At the r2SCAN meta-GGA level, H at the Σ9 (114)[1-10] symmetric tilt grain boundary in bcc W (interstitial, 2.35 solute atoms per nm²) shows a minimum H-W distance of 1.96 angstrom, a Bader partial charge on the H solute of -0.43 e and a solute-induced expansion normal to the boundary (relative to the clean boundary) of 0.03 angstrom.